With r²SCAN+rVV10, we obtain for CsBiHgTe3 [Cmcm] a mean electron effective mass of 0.13 m_e.
With r²SCAN+U+rVV10, we obtain for CsTiSn2Cl8 [P-1] a mean electron effective mass of 9.80 m_e.
Calculations on orthorhombic AgPdO2 (silver palladium oxide) [#53] with DFT (r2SCAN) yield a mean electron effective mass of 1.80 m_e.
Calculations on triclinic C12H16Cl2O3S [#2] with r²SCAN+rVV10 yield a mean electron effective mass of 3.00 m_e.
With DFT (r2SCAN), we obtain for rhombohedral NaTaN2 (sodium tantalum nitride) [#166] a mean electron effective mass of 0.67 m_e.
With DFT (r2SCAN), we obtain for Ag2AuAlF6 [C2/m] a mean electron effective mass of 1.10 m_e.
With r²SCAN+rVV10, we obtain for orthorhombic SrGdAgTe3 (strontium gadolinium silver telluride) [#63] a mean electron effective mass of 0.82 m_e.
With DFT (r2SCAN), we obtain for Al2O3 [C2/m] a mean electron effective mass of 0.44 m_e.
Calculations on monoclinic CaIn2F6 (calcium indium fluoride) [#15] with DFT (r2SCAN) yield a mean electron effective mass of 1.60 m_e.
With DFT (r2SCAN), we obtain for walstromite (Ca2BaSi3O9) a mean electron effective mass of 0.46 m_e.
Experimentally, Bi2Se3 (trigonal, R-3m) has an electron mass of 0.15 m_e (density-of-states). With r²SCAN+rVV10, we obtain for monoclinic Bi2Se3 (bismuth selenide) [#11] a mean electron effective mass of 0.22 m_e.
With DFT (r2SCAN), we obtain for monoclinic Na2LiPdF6 (sodium lithium palladium fluoride) [#14] a mean electron effective mass of 26.00 m_e.
Calculations on monoclinic KHgF2 (potassium mercury fluoride) [#6] with DFT (r2SCAN) yield a mean electron effective mass of 1.20 m_e.
Calculations on monoclinic Ba2Sr2Sb3 (barium strontium antimonide) [#12] with r²SCAN+rVV10 yield a mean electron effective mass of 0.76 m_e.
Calculations on triclinic C12H14O2S [#2] with r²SCAN+rVV10 yield a mean electron effective mass of 5.30 m_e.
With DFT (r2SCAN), we obtain for AgPbSbS3 [P21/c] a mean electron effective mass of 0.67 m_e.